Calculated properties

- trigonal NiAuAgIn2 in P3m1, trigonal: PBEsol formation energy -0.07 eV/atom
- TaNb3C2As2 in P3m1: LDA (remark: doubtful: it includes the strain energy of another functional's geometry) formation energy -0.73 eV/atom
- LuScCu4O8 in I-4: MACE-MPA-0 (machine-learned potential) formation energy -1.79 eV/atom
- BaGa4Si3 in P4/mmm: r2SCAN+SOC formation energy -0.12 eV/atom